Calculated properties

Calculations on K replacing Ba in Ba2CaTe3 (P-3m1) with r²SCAN+rVV10 with HSE06 band edges (remark: further charges may be stable) yield a zero phonon line (electron capture at charge 0) of 1.97 eV, a relaxation energy (electron capture at charge 0) of 0.35 eV, a mean phonon energy (electron capture at charge 0) of 17 meV, a lower bound on the Huang Rhys factor (electron capture at charge 0) of 21.1, a classical barrier to nonradiative capture (electron capture at charge 0) of 1.89 eV and an emission peak if radiative (electron capture at charge 0) of 1.62 eV.

Calculations on the (011) surface of Ti3VC2 (Imma) (ending in C over 2 Ti) with DFT (r2SCAN) yield a surface energy of 3.1 J/m².

With DFT (r2SCAN), we obtain for the (100) surface of Na5Al3F14 (P4/mnc) (ending in 2 Na over half a plane of F and 2 F, from the bulk band edges) an electron affinity of -0.5 eV.

With r²SCAN+U, we obtain for K2N6NiO12Pb(110) (Fm-3) (O termination above 2 O, 2 N, O and 2 O) a surface energy of 0.4 J/m².